r²SCAN+U gives lithium iron oxide (LiFeO2) in P-4m2 a mass density of 3.62 g/cm³ and an energy relative to the most stable decomposition products of 29 meV per atom. As measured, LiFeO2 (cubic, Fm-3m) has a density of 4.368 g/cm³ (single crystal). r²SCAN+rVV10 gives Mn2Rh3Ge in Immm a mass density of 9.96 g/cm³, an energy relative to the most stable decomposition products of -20 meV per atom, a cohesive energy (E_coh) of 5.33 eV atom⁻¹ and a total DOS at the Fermi energy of 0.21 per eV per atom.